PBE run on SnSi3O8 in C2, monoclinic, on the lattice of GeSi3O8 finished: average nearest-neighbor distance = 1.666 angstrom, average distance from the Sn site to its 4 nearest neighbors = 1.952 angstrom
PBEsol run on LiBrF in I4/mmm (remark: doubtful) finished: ε_∞ (isotropic average) = 3.340, static refractive index n(0) averaged over directions = 1.827
PBE run on ScBN2 in P4/mmm finished: lowest zone-center optical phonon frequency (negative if imaginary) = -742.7 cm^-1
RPBE run on Fe2PtNi in P2/m, -1.5% biaxial strain in the (001) plane finished: magnetic moment per atom = 1.62 μB per atom